Simulation summary

Mo(CH3)Cl4 adsorbed on Mo(321)
functional: RPBE//rev-vdW-DF2
remark: the same calculation in rev-vdW-DF2 missed its lab check; some starts fell apart, so it may be short-lived
E_form using solid Mo and CH4, HCl and H2 gases as references: -3.59 eV

amorphous SiO2 surface with an OH density of 4.1 nm⁻², reaction CH3O3S* + H2 → MeSO3H + H* at a full inhibitor layer of methanesulfonic acid (bound by MeSO3H + OH* → CH3SO3* + H2O; 3.4 per nm²), 1.45 nm² supercell, gas pressure 10 Pa
functional: transition-state theory on optB88-vdW//r²SCAN+rVV10
remark: r2SCAN+rVV10 missed its lab check on layers' densities and losses; one patch of a glass that a learned potential made; the slab has a lower form
Arrhenius E_a of the reaction from the adsorbed state at 250 °C: 1.84 eV
log10 k_fwd (k_fwd in s⁻¹, adsorbed reactant) at 250 °C: -7.8
lg(k_rev/s⁻¹), T = 250 °C: 1.4
Arrhenius-form activation energy for release of the gaseous product from the surface at 250 °C: 0.71 eV
decadic logarithm of the rate constant for release of the gaseous product from the surface in s⁻¹ at 250 °C: 10.0
log10 of the reaction probability at 250 °C: -20.0

P in place of one N atom 4.3 Å below the TiN(100) surface
functional: rev-vdW-DF2
remark: this method missed its lab check on pure metals
substitution energy (P taken from gaseous PH3 minus 3/2 H2, N returned to gaseous NH3 minus 3/2 H2): 3.45 eV

MoSi2 in I4/mmm, diffusion of interstitial W
functional: r²SCAN
magnetic moment of W in the lowest-energy state: 0.0 Bohr magnetons
ΔV_rel (ground state): 28.2 Å^3
shortest W–Si interatomic distance in the most stable configuration: 2.46 Å
shortest W–Mo interatomic distance in the most stable configuration: 2.48 Å

wurtzite GaN in P63mc, Ge–O defect pair (Ge_Ga–O_N), lowest-energy configuration for each charge state
functional: r²SCAN
remark: not checked against measurements
Ω_rel at q = 0: 4.7 Å^3
strain derivative of the formation energy in charge state 0 under tensile biaxial strain in the (001) plane: -127 meV/%
strain derivative of the defect formation energy for uniaxial stress along [100] (tensile strain positive), charge state 0, minimum over defect orientations: -73 meV/%
rate of change of the formation energy with uniaxial-stress tensile strain along [100], q = 0, highest value over orientations: 17 meV/%

reaction CN* → C* + N* on Ir(111) precovered with 7.8 CH per nm², simulation cell of 1.03 nm² in the surface plane
functional: r²SCAN+rVV10//rev-vdW-DF2
remark: not checked against measurements
ΔE of reaction with adsorbates at infinite separation: 1.10 eV

bare Rh(111), reaction SiH3* → SiH2* + H* (further dissociation; following SiH4 → SiH3* + H*; the grafted Si is bonded to three Rh of the surface), 0.99 nm² cell
functional: r²SCAN+rVV10
remark: a ligand had already left the adsorbed group, unlike in the equation; r2SCAN+rVV10's magnetism here may be an artefact; the starting fragment isn't quite the equation's
Bader partial charge of the reacting rhodium atom at the transition state: -0.30 e
Bader partial charge of the reacting silicon atom at the transition state: 0.99 e
Bader partial charge of the reacting hydrogen atom at the transition state: -0.08 e

fluorinated bixbyite In2O3(111), with 10.1 F per nm², etch step *InF4 + *O + HF(g) + HF(g) → *InF4-F + *O-H + HF(g) (HF splitting its H-F bond over InF4 and O, with a second HF as the proton's relay), 1.78 nm² cell
functional: r²SCAN+rVV10
remark: not checked against measurements; a barrierless path may exist; a higher saddle may lie on the way; the saddle covers only a later part of the step; the saddle may be that of another motion; the surface has many forms, and lower ones may exist
saddle-point energy relative to the separated reactants: -1.57 eV

LaCl2(C2H4)⁺ + Cl + 2e⁻ channel in electron ionization of gaseous LaCl3(C2H4)
functional: ωB97M-V//ωB97X-D3(BJ)
remark: not checked against measurements
thermodynamic threshold (T = 0 K): 10.92 eV

Co in Fm-3m, freestanding 1.4-nm-thick (111)-oriented thin film, 7-monolayer film, J ∥ [10-1], 300 K
functional: r²SCAN on rescaled PBEsol geometries
remark: not checked against measurements
ballistic conductance per width G/W at -0.2 eV relative to the Fermi level: 21.1 G₀/nm
ballistic conductance per width G/W at -0.1 eV relative to the Fermi level: 21.0 G₀/nm
ballistic conductance per width G/W at +0.1 eV relative to the Fermi level: 21.5 G₀/nm
ballistic conductance per width G/W at +0.2 eV relative to the Fermi level: 21.3 G₀/nm

wet-chemical scission of the hafnium silicate model compound Si(OH)3–OHf(OH)3 at its Si–O linkage by F⁻ in aqueous medium, explicit solvation by 3 further H2O, 1 mol dm⁻³ etchant, by an associative mechanism
functional: ωB97M-V/SMD//B3LYP-D4
remark: this method missed its lab check; includes the metal's uptake of water; the metal may hold too few waters; forms with a further bridge, which can be much lower, were left out
reactant complex (RC) electronic energy relative to infinitely separated reactants: -149.6 kJ/mol
electronic energy of the first saddle point (Si–F bond formation) measured from the separated reactants: -86.0 kJ/mol
adduct-intermediate electronic energy measured from the reactants at infinite separation: -122.5 kJ/mol
electronic energy of the silicon–oxygen bond cleavage transition state (TS2) referenced to the infinitely separated reactants: -103.5 kJ/mol
electronic energy of the exit-channel complex relative to the separated-reactant asymptote: -114.1 kJ/mol

the reaction CHCHCHCCH* + O* → CHCCHCHC* + OH* on Ru(10-11)
functional: harmonic transition-state theory on r²SCAN+rVV10//rev-vdW-DF2
remark: the same calculation in rev-vdW-DF2 missed its lab check on barriers
log10 of the forward rate constant in s⁻¹ at 200 °C, per site at unit coverages: 0.7
log10 of the forward rate constant in s⁻¹ at 300 °C, per site at unit coverages: 2.9
log10 of the forward rate constant in s⁻¹ at 400 °C, per site at unit coverages: 4.4
log₁₀(k_−1/s⁻¹), reverse step, per site with θ = 1 for each reacting adsorbate, T = 300 °C: 4.0

amorphous In-Zn oxide (In:Zn = 1:5), Zn atom (bonded to 4 O; 2.94 Å from the defect) at interstitial H (charge -1; as H on metal; nearest metals Zn at 1.6 Å, Zn at 1.9 Å, Zn at 2.4 Å, Zn at 2.4 Å and Zn at 2.9 Å)
functional: r²SCAN
remark: such values missed their lab check; a learned potential made the glass; usually not the lowest form at this charge; the sign means little, as η is near 1
⁶⁷Zn quadrupolar coupling constant C_Q: 35.4 MHz
EFG asymmetry parameter η: 0.96

alpha-Al2O3 in R-3c, Cd substituting for Al, charge -1, atom: O with 3 Al at 1.81 to 1.93 Å and 1 Cd at 2.32 Å, 2.3 Å from the defect
functional: r²SCAN
net Bader charge on O in the ground state: -1.62 e
change in O Bader charge relative to the perfect crystal: 0.05 e

Si(111), with one H on each top Si atom, etch step (*Si)Ge(OH)3 + H2O(g) → *SiH + Ge(OH)4(g) (H2O breaking the last Ge-Si back bond), 1.15 nm² cell
functional: r²SCAN+rVV10
remark: this method missed its lab check on barriers
E(TS) − E(adsorbed state): 1.92 eV
saddle-point energy relative to the separated reactants: 1.42 eV
reverse barrier height referenced to the adsorbed products: 1.46 eV

orthorhombic Hf0.5Zr0.5O2(100) on amorphous SiO2, O vacancy (charge 0; 0.7 Å into the amorphous SiO2 from the interface; nearest its centre are O at 2.1 Å, O at 2.5 Å and Hf at 2.5 Å) in a stack
functional: PBEsol on HSE06 geometries
remark: atoms' shifts narrowly missed their lab check; one small model of the interface; the alloy is an ordered stand-in; atoms move off their sites
defect-induced initial-state Si 2p core-level shift for one atom 3.0 Å from the defect center: 0.27 eV
defect-induced initial-state O 1s core-level shift for one atom 3.1 Å from the defect center: 0.13 eV
defect-induced initial-state Si 2p core-level shift for one atom 3.1 Å from the defect center: -0.15 eV
defect-induced initial-state O 1s core-level shift for one atom 3.2 Å from the defect center: 0.10 eV
change in O 1s binding energy on introducing the defect (initial-state model, 2-atom average at 3.3 Å from the defect centre): -0.03 eV
defect-induced initial-state Si 2p core-level shift for one atom 3.3 Å from the defect center: -0.31 eV

Hf0.25Zr0.75O2:Ge (Pca2₁, Ge on 3.12% of cation sites), fully relaxed Zr24Hf7GeO64 supercell, one special quasi-random structure
functional: HSE06
remark: not checked against measurements
calculated bandgap energy (counting any defect levels): 5.57 eV

ordinary Ge–Ge bond in the vicinity of the Ge(001)/GeO2 interface, 1.1 Å into the Ge from interface 1, at a site bonded to 3 Ge + 1 O
functional: HSE06
remark: one site in one model
total spin magnetization in charge state 0: 0.00 Bohr magnetons
closest Ge–Ge distance across the vacancy at charge 0: 2.51 Å

gas-phase dissociative electron attachment e⁻ + SMe → H2CS⁻ + H, parent molecule: methanethiyl radical
functional: ωB97M-V//ωB97X-D3(BJ)
remark: not checked against measurements
thermodynamic threshold (T = 0 K): 1.71 eV

4H-SiC, F–N defect pair (F_C–N_C), lowest-energy configuration for each charge state
functional: HSE06
remark: not checked against measurements
Ω_rel at q = 0: 5.3 Å^3
strain derivative of the formation energy in charge state 0 under tensile biaxial strain in the (001) plane: 65 meV/%
strain derivative of the defect formation energy for uniaxial stress along [100] (tensile strain positive), charge state 0, minimum over defect orientations: -37 meV/%
rate of change of the formation energy with uniaxial-stress tensile strain along [100], q = 0, highest value over orientations: 127 meV/%

Y2Ni12P7 in P-6, r2SCAN-relaxed structure
functional: HSE06
average carrier speed at the Fermi level: 3.56 ×10⁵ m/s

gas-phase dissociative attachment (e + Hf(OH)4 → OH⁻ + Hf(OH)3)
functional: B2GP-PLYP-D3(BJ)//ωB97X-D3(BJ)
remark: not checked against measurements
thermodynamic threshold (T = 0 K): 3.92 eV

rutile SnO2 in P42/mnm, N substituting for O, uncharged, 1 unpaired spin per defect, 1×10^20 defects per cm³, mean over directions
functional: r²SCAN + T-matrix and Boltzmann transport
remark: this method missed its lab check; leaves out scattering by the defect's spin or reorientation
thermal conductivity (lattice part, 200 K): 75.9 W/(m·K)
thermal conductivity (lattice part, 400 K): 32.3 W/(m·K)
thermal conductivity (lattice part, 600 K): 20.4 W/(m·K)

amorphous Ga2O3 (a-Ga2O3), Ga atom (bonded to 4 O at 1.85 to 1.89 Å) (the lower in coupling of 2 such), defect-free, melt-quenched sample 1
functional: r²SCAN
remark: such values missed their lab check; a learned potential made the glass
⁷¹Ga QCC (C_Q): -12.2 MHz
EFG asymmetry parameter η: 0.88

gas-phase oxidative addition Ru(chd)(CO)2 + HCl → RuH(chd)Cl(CO)2, chd: 1,3-cyclohexadiene
functional: r²SCAN-D4//ωB97X-D3(BJ)
remark: the same calculation in ωB97M-V missed its lab check on activation energies; part of the path wasn't followed, so the barrier may be higher; a lower saddle may exist
ΔH_TS (298 K, singlet, step 1 of 2, vs. separated reactants): -28.8 kJ/mol

gaseous WF5(OH), name: pentafluoro(hydroxo)tungsten
functional: r²SCAN-D4//ωB97X-D3(BJ)
remark: not checked against measurements
vertical ionization potential: 13.14 eV
adiabatic ionization potential: 11.77 eV
E(neutral) − E(anion) with both at the neutral equilibrium geometry: 1.64 eV
adiabatic electron affinity (AEA): 2.31 eV
VDE of the anion: 2.90 eV

amorphous In-Ga-Zn-O (In:Ga:Zn = 3:1:2), O atom (bonded to 2 In and 1 Ga; 3.14 Å from the defect) at interstitial H (charge -1; as H on metal; nearest metals Zn at 1.6 Å, Zn at 1.7 Å, Ga at 3.1 Å, In at 3.3 Å and In at 3.3 Å)
functional: HSE06 on r²SCAN geometries
remark: such values missed their lab check; a learned potential made the glass; usually not the lowest form at this charge
¹⁷O quadrupolar coupling constant C_Q: 5.44 MHz

gas-phase elimination of atomic chlorine from WCl3(OH)⁺ yielding WCl2(OH)⁺
functional: ωB97M-V//ωB97X-D3(BJ)
remark: not checked against measurements; a ground state's spin is unsure
0 K dissociation energy: 3.69 eV

S substituting for Ti at the coincidence interface of C54 TiSi2(001) with two sheets of graphene, one solute atom per 0.59 nm², matched at 1:4 surface cells, rotated by 0.1°, graphene strained by -2.8% and -3.4%, with a the shortest axis and c the longest
functional: r²SCAN+rVV10
remark: not checked against measurements; an idealized interface, with no sites tried inside the graphene; the solute relaxes over 1 Å off that site
solute binding energy at the most stable site relative to a substitutional site in bulk TiSi2, negative if bound: -3.47 eV

unsupported 8-cation-layer (101) slab cleaved from ferroelectric o-HfO2 (Pca21), polar axis ∥ c, biaxial strain ε = -1.5%, 1 × (OH⁻ on the +P face, H⁺ on the −P face) added per 35 Å² surface cell
functional: r²SCAN+rVV10
remark: not checked against measurements
effective co-ordination number of cation layer 7, counting inwards from the face with positive bound polarisation charge: 6.4
effective co-ordination number of cation layer 8, counting inwards from the face with positive bound polarisation charge: 5.2

gaseous Mo(NtBu)Br2, name: dibromo(tert-butylimido)molybdenum
functional: ωB97X-D3(BJ)
distance between Mo and N: 1.677 Å
distance from the molybdenum centre to a ligand bromine atom: 2.431 Å
bond angle ∠(Br–Mo–Br): 131 deg
angle between the Mo–Br and Mo–N bonds: 115 deg

PtAl2 in Fm-3m, cleavage fracture on (111) planes, fluorite structure, cleaved between atomic layers 1.70 Å apart, both surfaces Al-terminated
functional: r²SCAN
remark: not checked against measurements
relaxed cleavage energy (sum over both faces, 1×1 cell): 2.57 J/m2
unrelaxed work of separation (both surfaces combined): 2.80 J/m2
maximum traction under rigid separation: 18.6 GPa
separation δ at maximum traction: 0.51 Å
ideal work of separation per severed bond (no relaxation): 0.53 eV